LDA+U gives CoNaF6 (space group R-3) (on the lattice of NaIrF6) a density of states within about 0.2 eV of the Fermi level of 1.339 states/eV per atom, a spin polarisation near the Fermi level of 1.28 % and a largest spin moment on one atom of 2.667 μB.